Simulation summary

Task: estimate the ωB97X-D3(BJ) result for the gas-phase protolysis In(CH3)2(OH) + H2O → In(CH3)(OH)2 + CH4.
Answer: new In–O bond length in the first product 1.99 Å, Mayer bond index for the In-O bond formed in the first product 0.99, Hirshfeld charge q(In) in the first product 0.73 e, length of the new hydrogen–carbon bond in the second reaction product 1.10 Å and MBO(H–C) for the new bond in the second product 1.00